When an O atom (bonded to 3 Ga; 3.09 Å from the defect) at interstitial H (charge +1; as a hydroxyl; nearest metals Ga at 2.4 Å, Ga at 2.5 Å, Ga at 2.8 Å, Ga at 3.3 Å and Ga at 3.3 Å) in amorphous-phase Ga₂O₃ is calculated with DFT-r2SCAN (remark: not checked against measurements; a learned potential made the glass; includes a lasting rearrangement of the glass; without the cell's charged background, about 0.2 eV higher per unit of positive charge; with the core hole its sign may differ), the initial-state O 1s core-level shift (CLS) from the mean O binding energy in the defect-free film is 0.18 eV and the initial-state contribution to the O 1s binding energy shift, referenced to the same atom with no defect present is -0.28 eV. When an O atom (bonded to 2 Ga and 1 Zn; 2.86 Å from the defect) at interstitial H (charge -1; as H on metal; nearest metals In at 1.8 Å, In at 2.0 Å, Ga at 2.7 Å, Zn at 2.7 Å and Zn at 3.0 Å) in amorphous-phase InGaZnO₄ is calculated with DFT-r2SCAN (remark: not checked against measurements; a learned potential made the glass; usually not the lowest form at this charge; includes a lasting rearrangement of the glass; without the cell's charged background, about 0.2 eV higher per unit of positive charge; with the core hole its sign may differ), the initial-state O 1s core-level shift (CLS) from the mean O binding energy in the defect-free film is 0.14 eV and the initial-state contribution to the O 1s binding energy shift, referenced to the same atom with no defect present is 0.03 eV. We ran DFT-r2SCAN on an O atom (bonded to 1 In, 1 Ga and 2 Zn; to 1 In, 1 Ga and 1 Zn without the defect; 2.48 Å from the defect) at interstitial H (charge -1; as H on metal; nearest metals Zn at 1.7 Å, Ga at 1.7 Å, Zn at 2.8 Å, Zn at 2.9 Å and Ga at 3.1 Å) in amorphous In-Ga-Zn oxide (In:Ga:Zn = 5:1:3) (remark: not checked against measurements; a learned potential made the glass; usually not the lowest form at this charge; includes a lasting rearrangement of the glass; without the cell's charged background, about 0.2 eV higher per unit of positive charge; with the core hole its sign may differ) and found that its initial-state O 1s core-level shift (CLS) from the mean O binding energy in the defect-free film is 0.12 eV and its initial-state contribution to the O 1s binding energy shift, referenced to the same atom with no defect present is 0.00 eV. When an O atom (bonded to 2 In, 1 Ga and 1 Zn; to 1 In, 1 Ga and 1 Zn without the defect; 3.44 Å from the defect) at interstitial H (charge -1; as a hydroxyl; nearest metals Ga at 2.4 Å, Zn at 2.5 Å, In at 3.1 Å, Ga at 3.4 Å and Zn at 3.7 Å) in amorphous mixed oxide of indium, gallium and zinc in the atomic proportions 1:3:2 is calculated with DFT-r2SCAN (remark: not checked against measurements; a learned potential made the glass; it may ionize in a larger cell; metals trap two of the electrons, and in HSE06 such forms are almost never as stable as charge +1; without the cell's charged background, about 0.2 eV higher per unit of positive charge; with the core hole its sign may differ), the initial-state O 1s core-level shift (CLS) from the mean O binding energy in the defect-free film is -0.37 eV and the initial-state contribution to the O 1s binding energy shift, referenced to the same atom with no defect present is 0.12 eV.